First-principles data

| Formula | Symmetry | Case | Method | Remark | Result |
|---|---|---|---|---|---|
| orthorhombic ZnInON | Pmc2<sub>1</sub> | p-type transport | HSE06 + spin-orbit coupling | - | largest ratio of power factor to scattering time at 300 K 16 ×10¹⁰ W/(m K² s); largest ratio of power factor to scattering time at 600 K 43 ×10¹⁰ W/(m K² s); largest ratio of power factor to scattering time at 900 K 70 ×10¹⁰ W/(m K² s) |
| monoclinic CrO<sub>2</sub>F<sub>2</sub> | P2<sub>1</sub>/c | electrons as charge carriers | r2SCAN + spin-orbit coupling | The electrons are so heavy that they may hop rather than move in bands, which the calculation assumes | largest ratio of power factor to scattering time at 900 K 9.1 ×10¹⁰ W/(m K² s) |
| grumiplucite (Bi<sub>2</sub>HgS<sub>4</sub>) | C2/m | p-type transport | HSE06 + spin-orbit coupling | - | largest ratio of power factor to scattering time at 300 K 12 ×10¹⁰ W/(m K² s) |
| trigonal LaYCu<sub>2</sub>O<sub>4</sub> | P-3m1 | p-type transport | HSE06 + spin-orbit coupling | - | largest ratio of power factor to scattering time at 300 K 31 ×10¹⁰ W/(m K² s); largest ratio of power factor to scattering time at 600 K 55 ×10¹⁰ W/(m K² s); largest ratio of power factor to scattering time at 900 K 66 ×10¹⁰ W/(m K² s) |
| Sr4V2O9 | P-3c1 | electrons | HSE06 + spin-orbit coupling | The electrons are so heavy that they may hop rather than move in bands, which the calculation assumes | largest ratio of power factor to scattering time at 300 K 6.7 ×10¹⁰ W/(m K² s); largest ratio of power factor to scattering time at 600 K 6.8 ×10¹⁰ W/(m K² s); largest ratio of power factor to scattering time at 900 K 6.8 ×10¹⁰ W/(m K² s) |
| rhombohedral BiSb<sub>3</sub>Te<sub>6</sub> | R3m | electrons as charge carriers | HSE06 + spin-orbit coupling | - | largest ratio of power factor to scattering time at 900 K 27 ×10¹⁰ W/(m K² s) |
| Ba3Y4O9 | R32 | holes | HSE06 + spin-orbit coupling | The holes are so heavy that they may hop rather than move in bands, which the calculation assumes | largest ratio of power factor to scattering time at 600 K 12 ×10¹⁰ W/(m K² s) |
| orthorhombic Ca<sub>2</sub>BN<sub>2</sub>Cl | Pnma | electrons as charge carriers | HSE06 + spin-orbit coupling | - | peak τ-scaled power factor σS²/τ at 900 K under the constraint abs(S) ≥ 100 μV K⁻¹ 15 ×10¹⁰ W/(m K² s) |
| monoclinic BaCaAlF<sub>7</sub> | P2/c | p-type transport | HSE06 + spin-orbit coupling | The holes are so heavy that they may hop rather than move in bands, which the calculation assumes | largest ratio of power factor to scattering time at 300 K 1.1 ×10¹⁰ W/(m K² s); largest ratio of power factor to scattering time at 600 K 0.77 ×10¹⁰ W/(m K² s); largest ratio of power factor to scattering time at 900 K 1.3 ×10¹⁰ W/(m K² s) |
| trigonal WMo<sub>2</sub>Se<sub>4</sub>S<sub>2</sub> | P3m1 | p-type transport | HSE06 + spin-orbit coupling | - | largest ratio of power factor to scattering time at 300 K 7.0 ×10¹⁰ W/(m K² s); largest ratio of power factor to scattering time at 600 K 18 ×10¹⁰ W/(m K² s); largest ratio of power factor to scattering time at 900 K 32 ×10¹⁰ W/(m K² s) |
| monoclinic Sr<sub>3</sub>MoO<sub>6</sub> | P2<sub>1</sub>/c | electrons as charge carriers | HSE06 + spin-orbit coupling | - | peak τ-scaled power factor σS²/τ at 300 K under the constraint abs(S) ≥ 100 μV K⁻¹ 12 ×10¹⁰ W/(m K² s) |
| hexagonal Na<sub>2</sub>Se<sub>2</sub> | P6<sub>3</sub>/mmc | p-type transport | HSE06 + spin-orbit coupling | - | peak τ-scaled power factor σS²/τ at 300 K under the constraint abs(S) ≥ 100 μV K⁻¹ 9.9 ×10¹⁰ W/(m K² s) |
| rhombohedral CdIn<sub>4</sub>P<sub>4</sub>S | R3m | p-type transport | r2SCAN + spin-orbit coupling | The undoped crystal's own electrons and holes change the coefficient by 10 μV/K or more up to 10¹⁸ per cm³ at 900 K, and the second set's often at heavier doping and lower temperature too. Those values hang on the gap, and on giving electrons and holes the same relaxation time. r2SCAN usually makes a gap too narrow. HSE06 gives these bands a gap of 1.28 eV | largest ratio of power factor to scattering time at 600 K 13 ×10¹⁰ W/(m K² s); largest ratio of power factor to scattering time at 900 K 28 ×10¹⁰ W/(m K² s) |
| triclinic Sc(NH<sub>3</sub>)Br<sub>3</sub> | P-1 | electrons as charge carriers | r2SCAN + spin-orbit coupling | The electrons are so heavy that they may hop rather than move in bands, which the calculation assumes | largest ratio of power factor to scattering time at 600 K 4.7 ×10¹⁰ W/(m K² s); largest ratio of power factor to scattering time at 900 K 4.9 ×10¹⁰ W/(m K² s) |
| trigonal Sr<sub>2</sub>CaTe<sub>3</sub> | P-3m1 | p-type transport | HSE06 + spin-orbit coupling | - | largest ratio of power factor to scattering time at 300 K 5.2 ×10¹⁰ W/(m K² s); largest ratio of power factor to scattering time at 600 K 14 ×10¹⁰ W/(m K² s); largest ratio of power factor to scattering time at 900 K 23 ×10¹⁰ W/(m K² s) |
| beta-K<sub>2</sub>Te<sub>2</sub> | - | electrons as charge carriers | HSE06 + spin-orbit coupling | - | largest ratio of power factor to scattering time at 600 K 8.8 ×10¹⁰ W/(m K² s); largest ratio of power factor to scattering time at 900 K 18 ×10¹⁰ W/(m K² s) |
| monoclinic ordered KTe<sub>0.5</sub>S<sub>1.5</sub> | P2<sub>1</sub>/c | p-type transport | r2SCAN + spin-orbit coupling | The holes are so heavy that they may hop rather than move in bands, which the calculation assumes | largest ratio of power factor to scattering time at 600 K 4.1 ×10¹⁰ W/(m K² s); largest ratio of power factor to scattering time at 900 K 4.6 ×10¹⁰ W/(m K² s) |
| 413 MAX phase AlTi<sub>4</sub>N<sub>3</sub> | - | p-type transport | r2SCAN + spin-orbit coupling | The undoped crystal's own electrons and holes change the coefficient by 10 μV/K or more up to 10²¹ per cm³ at 300 K, up to 10²¹ at 600 K and up to 10²¹ at 900 K, and the second set's often at heavier doping and lower temperature too. Those values, of which some even have their sign reversed, hang on the overlap, and on giving electrons and holes the same relaxation time. r2SCAN can close a real gap. HSE06 gives these bands no gap | largest ratio of power factor to scattering time at 300 K 0.75 ×10¹⁰ W/(m K² s) |
| monoclinic V<sub>2</sub>MoO<sub>8</sub> | C2/m | p-type transport | HSE06 + spin-orbit coupling | - | largest ratio of power factor to scattering time at 300 K 19 ×10¹⁰ W/(m K² s); largest ratio of power factor to scattering time at 600 K 40 ×10¹⁰ W/(m K² s); largest ratio of power factor to scattering time at 900 K 55 ×10¹⁰ W/(m K² s) |
| Bi2Te2O5(TeO3)2 | P21/c | electrons | HSE06 hybrid DFT | - | largest ratio of power factor to scattering time at 300 K 7.2 ×10¹⁰ W/(m K² s); largest ratio of power factor to scattering time at 600 K 12 ×10¹⁰ W/(m K² s); largest ratio of power factor to scattering time at 900 K 16 ×10¹⁰ W/(m K² s) |
| trigonal AgC<sub>2</sub>N<sub>3</sub> | P3<sub>1</sub>21 | electrons as charge carriers | r2SCAN + spin-orbit coupling | - | largest ratio of power factor to scattering time at 300 K 8.0 ×10¹⁰ W/(m K² s); largest ratio of power factor to scattering time at 600 K 15 ×10¹⁰ W/(m K² s); largest ratio of power factor to scattering time at 900 K 22 ×10¹⁰ W/(m K² s) |
| tetragonal BaAg<sub>2</sub>O<sub>4</sub> | I4<sub>1</sub>/a | p-type transport | HSE06 + spin-orbit coupling | The holes are so heavy that they may hop rather than move in bands, which the calculation assumes | largest ratio of power factor to scattering time at 300 K 15 ×10¹⁰ W/(m K² s); largest ratio of power factor to scattering time at 600 K 17 ×10¹⁰ W/(m K² s); largest ratio of power factor to scattering time at 900 K 18 ×10¹⁰ W/(m K² s) |
| hexagonal ordered W<sub>0.75</sub>Mo<sub>0.25</sub>SeS | P-6m2 | p-type transport | HSE06 + spin-orbit coupling | - | largest ratio of power factor to scattering time at 600 K 8.6 ×10¹⁰ W/(m K² s); largest ratio of power factor to scattering time at 900 K 19 ×10¹⁰ W/(m K² s) |
| orthorhombic V<sub>2</sub>O<sub>5</sub> | Pnma | p-type transport | r2SCAN + spin-orbit coupling | - | largest ratio of power factor to scattering time at 300 K 15 ×10¹⁰ W/(m K² s); largest ratio of power factor to scattering time at 600 K 20 ×10¹⁰ W/(m K² s); largest ratio of power factor to scattering time at 900 K 22 ×10¹⁰ W/(m K² s) |